Calculated properties

AgCuHgZnBr6 (C2) was studied in r²SCAN+rVV10, where its E_f equals -0.60 eV atom⁻¹.